Computed values

At the EV93 level, the neutral V$_{Mo}$ defect in MoNbW$_6$ (#123) (simulation box of 32 atoms) shows a density of states within about 0.4 eV of the Fermi level of 0.506 states/eV per atom. At the MACE-MPA-0 (machine-learned potential) level, the neutral As$_{i}$ defect in As$_2$C$_2$MnTi$_3$ (#156) (32-atom supercell, elemental reference states) shows a defect formation energy of 3.5 eV. According to DFT-HSE06, a (10-10)-oriented BaO$_3$Pd surface (#186) (d$_{slab}$ = 19.6 Å) has a surface energy of 0.5 J/m². At the DFT-r2SCAN level, a (11-20)-oriented AgGaZn surface (#156) (d$_{slab}$ = 4.4 Å) shows a mean distance to the nearest neighbour of 2.647 Å, a distance between the film's outermost nuclei of 3.238 Å and a shortest distance between two atoms of 2.608 Å. At the r2SCAN+SOC level, the Si$_{C}$ defect (site 1 of 2) in C$_2$Hf$_4$N$_3$Nb (#8) (sublattice concentration 1/6) shows a density of states within about 0.4 eV of the Fermi level of 0.275 states/eV per atom. According to DFT-r2SCAN, a (100)-oriented AuPd$_4$Sn surface (#12) (d$_{slab}$ = 8.4 Å) has a mean distance to the nearest neighbour of 2.724 Å, a distance between the film's outermost nuclei of 6.808 Å and a shortest distance between two atoms of 2.698 Å. According to DFT (LDA), the As$_{Sn}$ defect in NiAs-type PtSn (sublattice concentration 1/24) has a density of states within about 0.4 eV of the Fermi level of 0.351 states/eV per atom. According to r2SCAN+D3(BJ), a (10-11)-oriented Ag$_2$Ca$_4$Ga surface (#166) (d$_{slab}$ = 8.8 Å) has a work function of 2.7 eV. According to r2SCAN+rVV10, the Ru$_{Co}$ defect in CoGaV$_2$ (#123) (sublattice concentration 1/8) has a density of states within about 0.4 eV of the Fermi level of 0.755 states/eV per atom, a spin polarisation near the Fermi level of 11.62 %, a net spin moment of the cell of 12.26 μB and a largest spin moment on one atom of 1.609 μB. At the DFT-PBEsol level, a (10-10) film of YNi2Ge (about 10 Å thick (on the ordered crystal's own axes)) shows a lattice constant a of 4.046 Å, a lattice constant b of 8.914 Å, a mean distance to the nearest neighbour of 2.449 Å and a height between the outermost atoms of 8.913 Å. At the optB88-vdW level, a film with its surfaces parallel to the (100) planes of AuBr$_3$K (thickness ≈ 11 Å, indices referred to the ordered cell, Cl substituted for the outermost Br) shows an electron affinity of 5.1 eV. According to rev-vdW-DF2, GeNbTa (#62) has a computed band gap of 0.0 eV. At the DFT-PBEsol level, the N$_{C}$ defect (site 4 of 6) in C$_6$GeSi$_5$Sn$_2$ (#160) (sublattice concentration 1/18) (remark: doubtful: it relaxed to a cell whose proportions differ from the given one's by over 8%) shows a substitution energy of 0.0 eV. At the TPSS level, the (11-20) surface of In2S3 (R-3c) (13.1 Å film) shows an electron affinity of 5.5 eV. At the MACE-MPA-0 (machine-learned potential) level, B$_2$Co$_3$Fe (#42) shows a shear modulus (Hill average) of 131.5 GPa, a Young's modulus (Hill average) of 332.6 GPa, a highest zone-centre vibration of the computed cell of 518.6 cm⁻¹, a Poisson's ratio (Hill average) of 0.265, a longitudinal speed of sound in a polycrystal of 7.138 km/s and a transverse speed of sound in a polycrystal of 4.039 km/s. At the DFT-PBEsol level, AgAl$_3$Fe$_2$ (#123) shows an energy of formation of -0.3 eV per atom. At the DFT (LDA) level, a (100)-oriented K$_2$Sn$_3$Te$_5$ surface (#12) (d$_{slab}$ = 13.6 Å) (remark: doubtful: it includes the strain energy of another functional's geometry) shows a surface energy of 0.2 J/m². According to PET-OMat-S (machine-learned potential), the neutral Ni$_{i}$ defect in NiSn$_2$ (#225) (24-atom host supercell, Ni-rich regime) has a defect formation energy of 0.6 eV. At the r2SCAN+D3(BJ)-ATM level, a (100)-oriented Ca$_2$Cu$_9$Sc surface (#12) (d$_{slab}$ = 12.2 Å) shows a density of states within about 0.2 eV of the Fermi level of 0.463 states/eV per atom. At the DFT-HSE06 level, Mg$_5$Se$_4$SrTe$_2$ (#5) shows a density of 4.506 g/cm³, a mean distance to the nearest neighbour of 2.774 Å, a lattice constant a of 7.052 Å, a lattice constant b of 12.26 Å, a lattice constant c of 7.039 Å and a β of the conventional cell of 109.2 °. At the r2SCAN+rVV10 level, Ni substituting for Co in TiCo2Al5 (I4/mmm) (1 in 8) shows a substitution energy of -0.4 eV. At the DFT-PBEsol level, a (11-20)-oriented Au$_2$SbTe surface (#166) (d$_{slab}$ = 6.1 Å) shows a surface energy of 0.6 J/m². According to DFT-HSE06, a (001)-oriented Bi$_2$CaO$_4$ surface (#12) (d$_{slab}$ = 12.2 Å) has an ionization potential of 6.3 eV. According to DFT-HSE06, the W$_{Nb}$ defect in ordered NbGa$_{1.5}$Al$_{1.5}$ (#115) (sublattice concentration 1/8) has a computed gap between filled and empty levels of 0.000 eV. At the DFT-PBEsol level, a (100)-oriented FeMn$_2$ surface (#12) (d$_{slab}$ = 4.3 Å) shows a mean distance to the nearest neighbour of 2.233 Å, a distance between the film's outermost nuclei of 3.073 Å and a shortest distance between two atoms of 2.182 Å. According to MACE-MPA-0 (machine-learned potential), Ba$_5$Mg (#12) has a bulk modulus of 11 GPa. According to DFT-PBEsol, the neutral V$_{In}$ defect (site 4 of 6) in AlAs$_4$In$_6$P$_3$ (#8) (42-atom supercell, elemental reference states) has a defect formation energy of 1.7 eV. At the DFT-HSE06 level, InSn$_2$Y$_2$ (#127) shows a density of states within about 0.4 eV of the Fermi level of 0.422 states/eV per atom. At the DFT-r2SCAN level, a neutral H interstitial in Pu2O2S (P-3m1) (30-atom cell, from the pure elements) (remark: doubtful: it includes the strain energy of another functional's geometry) shows a defect formation energy of -0.4 eV. At the optB86b-vdW level, a (100)-oriented MgMnP surface (#129) (d$_{slab}$ = 9.3 Å) shows a work function of 4.3 eV. At the DFT-HSE06 level, AsBa$_2$BiCd (#36) shows a volume of 36 Å³ per atom. At the DFT-HSE06 level, a (010)-oriented Ba$_3$Ge$_2$Mg surface (#72) (d$_{slab}$ = 7.7 Å) shows an electron affinity of 1.7 eV.